According to G₀W₀@r²SCAN, NaNbOCl₄ [C2, monoclinic] has a smallest direct quasiparticle gap from G0W0 on top of r2SCAN of 4.78 eV and an Eg,dir − Eg (G0W0 on r2SCAN) of 0.06 eV.
At the r2SCAN level, WAsSe [R-3m] shows a calculated Eg of 0.77 eV.
According to r²SCAN+rVV10, CaLa₂Se₄ [I-42d, tetragonal] has a ΔHf of -2.35 eV/atom.
At the r²SCAN+rVV10 level, LuYBr₃Cl₃ [R3, rhombohedral] shows a ΔHf of -2.37 eV/atom.
At the r2SCAN level, La2C2I [Pnma] shows a calculated density of 5.88 g/cm3, a cohesive energy of the solid of 5.78 eV/atom and an electronic density of states at the Fermi level N(EF) of 0.34 per eV per atom.
At the PET-OMAD, anharmonic (SCPH), static frequency at 300 K (on a structure that the potential relaxed and DFT didn't) level, BaSn₄Te₅ [I4/mmm, tetragonal] (temperature: 300) shows a lowest static optical phonon frequency at Γ (SCPH, ML potential, 300 K) of 8 cm⁻¹.
At the G₀W₀@r²SCAN, before the exciton level, LiCa2IO6 [R-3] shows a one-shot GW bandgap before subtracting the exciton binding energy of 5.93 eV.
According to r²SCAN+rVV10, K2PtAt6 [Fm-3m] has a ΔHf of -0.69 eV/atom.